Calculations on AlIn<sub>3</sub>P<sub>4</sub> [R3m, no. 160] with r2SCAN yield a min. optical phonon freq. at Γ (imag. as negative) of 47.30 1/cm, an ε<sub>∞</sub> (isotropic average) of 8.929 and a n<sub>∞</sub> (orientational average) of 2.988.
Calculations on Ta4W5 [P-3m1] with HSE06 (remark: doubtful: it includes the strain energy of another functional's geometry) yield a formation energy from the elements of -0.11 eV/atom.
Calculations on Ti<sub>2</sub>Ba<sub>3</sub>Te<sub>6</sub> [I4/mmm, no. 139] with PBEsol yield a B<sub>0</sub> of 36 GPa.
With PBEsol, we obtain for Cu<sub>2</sub>SiS<sub>3</sub> [Cmc2<sub>1</sub>, no. 36] (under uniaxial strain of -1% in the [100] direction) (remark: without LO-TO splitting) an ω<sub>max</sub>(Γ) of 546 1/cm.